DFT results

ZnTi4In5 (P4/mmm)
functional: vdW-DF3-opt2
density of states within about 0.2 eV of the Fermi level: 0.827 states/eV per atom